First-principles data

[PBEsol] RuTi₂LaO₆ in Cm, monoclinic: magnetic moment = 0.30 μ_B/atom
[LDA] LiMnNbO4 in Imma (remark: not the ground state): magnetic moment = 0.52 μ_B/atom
[optB86b-vdW+U] NiLiP₃O₉ in R3, rhombohedral: magnetic moment = 0.14 μ_B/atom
[revTPSS] MnFe2 in P-3m1: magnetic moment = 1.77 μ_B/atom
[rev-vdW-DF2] FeCuOTe in P4/nmm, tetragonal, (001) plane strained biaxially by +2.4%: magnetic moment = 0.94 μ_B/atom
[AM05] GaMn₃N in Pm-3m, cubic: magnetic moment = 0.57 μ_B/atom
[PBEsol] CrNiTe2 in P-3m1, -1.5% uniaxial strain along [11-20]: magnetic moment = 0.65 μ_B/atom
[PBEsol] FeCu₅Se₆ in P3m1, trigonal, (0001) plane strained biaxially by +1.5%: magnetic moment = 0.20 μ_B/atom
[PBE] CuCo in P3m1, trigonal, (0001) plane strained biaxially by +0.75%: magnetic moment = 0.80 μ_B/atom
[TPSS] Ni₂RuCoSi₄ in Pm, monoclinic: magnetic moment = 0.05 μ_B/atom
[PBE] stannite-type SnMnCu₂Se₄, [001], [100] shear strain component = +5.4%: magnetic moment = 0.59 μ_B/atom
[HSE06] Zr11VO24 in Pmm2: magnetic moment = 0.03 μ_B/atom